r2SCAN predicts that a Ga atom (bonded to 4 O; 3.50 Å from the defect) at interstitial H (charge -1; as a hydroxyl; nearest metals Zn at 2.4 Å, Zn at 2.5 Å, Ga at 2.5 Å, Zn at 2.9 Å and Zn at 3.1 Å) in InGaZnO4 quenched into the amorphous state at 270 K ps⁻¹ (remark: such values missed their lab check; a learned potential made the glass; metals trap two of the electrons, and in HSE06 such forms are almost never as stable as charge +1) has a quadrupole coupling C_Q of ⁷¹Ga of 17.5 MHz and a field-gradient asymmetry η of 0.08. HSE06 on r2SCAN geometries gives a Ga atom (bonded to 4 O at 1.80 to 1.89 Å) (the 4th highest in coupling of 4 such) in amorphous indium gallium zinc oxide with an atomic ratio of In:Ga:Zn = 1:3:2 (pristine, quenched model 4) (remark: such values missed their lab check; a learned potential made the glass) a quadrupole coupling C_Q of ⁷¹Ga of -20.7 MHz. HSE06 on r2SCAN geometries gives a Ga atom (bonded to 5 O; 3.57 Å from the defect) at an O vacancy (charge 0; the missing O was bonded to 3 Ga; nearest metals Ga at 1.5 Å, Ga at 1.7 Å, Ga at 2.2 Å, Ga at 3.3 Å and Ga at 3.5 Å) in a-Ga2O3 (remark: such values missed their lab check; a learned potential made the glass) a quadrupole coupling C_Q of ⁷¹Ga of 8.5 MHz.